DFT-r2SCAN predicts that the (112) surface of AcAlSi (C2/m) has a surface energy of 0.90 J/m2.
DFT-r2SCAN predicts that URh₂Si₂ (uranium rhodium silicide) (I4/mmm) has a ρ_calc of 10.11 g/cm^3, a signed distance to the hull of all other phases (positive above) of -110 meV per atom, a cohesive energy (E_coh) of 6.11 eV/atom and a total DOS at the Fermi energy of 0.57 per eV per atom.